When KSbSeTe in R3m is calculated with r²SCAN, the mean electron effective mass is 0.18 m_e.

We ran PET-MAD-S 1.6 (machine-learned potential) on YZnIn in Imm2 and found that its formation energy is -0.59 eV/atom.

When Cs2MgSnS4 in I-42m is calculated with r²SCAN, the shear modulus (Hill average) is 13.18 GPa, the Young's modulus (Hill average) is 33.45 GPa, the elastic constant C11 is 43.08 GPa, the elastic constant C12 is 9.28 GPa and the elastic constant C13 is 7.00 GPa.

We ran GGA-PBEsol on Pt2TeSe6 in P-31m (remark: doubtful: differences from other cells or methods may come from unequal k-meshes, smearings or other settings) and found that its elastic constant C44 is 34.76 GPa.

We ran r²SCAN on TaMnAl2 in P4/mmm (remark: doubtful: it relaxed to a cell whose proportions differ from the given one's by over 8%) and found that its density of states within about 0.2 eV of the Fermi level is 0.465 states/eV per atom, its mean Fermi velocity is 4.551 10⁵ m/s, its spin polarisation near the Fermi level is -29.04 %, its shear modulus (Hill average) is 79.45 GPa, its Young's modulus (Hill average) is 197.7 GPa and its elastic constant C11 is 307.4 GPa.

We ran DFT-LDA on LiHfPtGa in F-43m and found that its mean electron effective mass is 1.97 m_e.

We ran HSE on Mn4Co5 in I4/mmm (+3.6% uniaxial deformation along [100]) and found that its density of states within about 0.2 eV of the Fermi level is 0.233 states/eV per atom, its spin polarisation near the Fermi level is -9.20 % and its largest spin moment on one atom is 3.803 μB.

When Pt2Ni3 in I4/mmm is calculated with r²SCAN, the transverse speed of sound in a polycrystal is 2.518 km/s and the elastic Debye temperature is 360.4 K.

When SnGe3C2 in P3m1 is calculated with PET-OMat-S (machine-learned potential), the elastic constant C44 is 52.51 GPa, the Poisson's ratio (Hill average) is 0.250, the Vickers hardness (empirical estimate) is 7.948 GPa, the longitudinal speed of sound in a polycrystal is 5.244 km/s, the transverse speed of sound in a polycrystal is 3.027 km/s and the elastic Debye temperature is 386.3 K.

We ran SOGGA11 on C2CuN2Se2 in C2/m (pressurized to 0.5 GPa) (remark: doubtful) and found that its net magnetic moment is 0.00 μB/atom.

When ordered GeSe0.5Te0.5 in Cm (+1.5% isotropic strain within the (001) plane) is calculated with mBJ, the calculated band gap is 0.63 eV.

When Bi3Se4 in R-3m (-1% biaxial strain in the (0001) plane) is calculated with r2SCAN+D3(BJ), the lattice constant a is 4.278 Å, the lattice constant c is 38.34 Å, the density is 7.728 g/cm³, the mean distance to the nearest neighbour is 2.895 Å, the shortest distance from Bi to its first shell of neighbours is 2.841 Å and the longest distance from Bi to its first shell of neighbours is 3.165 Å. As measured, unstrained Bi3Se4 (rhombohedral, related to tetradymite, R-3m) has a = 4.23, c = 40.5 Å (hexagonal axes, electron diffraction).

When RuIr2Co2 in P-3m1 (moments aligned in the same direction) is calculated with PBEsol+SOC, the net magnetic moment is 0.64 μB/atom.

We ran GGA-PBEsol on Co in P4132 (-4.5% biaxial strain in the (110) plane) and found that its density of states within about 0.4 eV of the Fermi level is 1.057 states/eV per atom, its spin polarisation near the Fermi level is -56.80 %, its largest spin moment on one atom is 1.712 μB, its energy relative to the unstrained cell is 60.25 meV/atom and its mean in-plane stress, positive in tension is -20.83 GPa. In experiments on unstrained Co (phase not stated), the ordered moment is 1.71 μB (for Co, net of 3d and 4s parts, neutron diffraction).

We ran rev-vdW-DF2 on LaSe5 in Cmcm and found that its volume is 28.6 Å³/atom.

We ran HSE on ScFeC2 in P4/nmm and found that its density of states within about 0.2 eV of the Fermi level is 0.290 states/eV per atom, its spin polarisation near the Fermi level is -44.59 % and its largest spin moment on one atom is 2.840 μB.